Crystal, Space group, System, Method, Remark, Result
AlN (10-10) facet with one Al–NH2 bond per top Al and one N–H bond per top N, -, "reaction N-H* + BCl3 → N-BCl2* + HCl (first ligand exchange), 0.93 nm² supercell", HSE06-D3(BJ)//r2SCAN+rVV10, r2SCAN+rVV10 missed its lab check on barriers; a lower path may exist, activation energy from the adsorbed state 0.25 eV; relative energy of the TS (separated reactants = 0) -1.59 eV; reverse barrier (from an intermediate) 0.24 eV; effective barrier with desorption included (largest climb from any state to a later one along the reaction path) 1.31 eV
Ir, "Fm-3m, cubic", Cr substituting for Ir at the (111) coherent twin boundary, DFT (r2SCAN), -, "Q_Bader(Cr), site nearest the fault plane 1.12 e; d_min(Cr–X) at the site nearest the fault plane, X = any neighboring atom 2.698 angstrom; QTAIM charge of Cr at a site remote from the fault 1.13 e; shortest interatomic distance to Cr at a site far from the fault 2.692 angstrom; relaxation volume far from the fault -1.6 Å3"
gaseous MgH, -, name: magnesium monohydride, ωB97X-D3(BJ), -, Mg Hirshfeld charge 0.25 e; H Hirshfeld charge -0.25 e; net Hirshfeld spin population at the Mg site 0.86; net Hirshfeld spin population at the H site 0.14
layered hexagonal (held flat) Al0.67Sc0.33N with compensating vacancies on 4.17% of the cation sites and compensating vacancies on 4.17% of the N sites, -, "zero pressure, one Al30Sc16N46 SQS", r2SCAN+rVV10, -, effective coordination number of aluminum 4.4; average bond length of Al 1.960 angstrom; effective coordination number of scandium 4.7; average bond length of Sc 2.106 angstrom; effective coordination number of nitrogen 4.4; average bond length of N 2.002 angstrom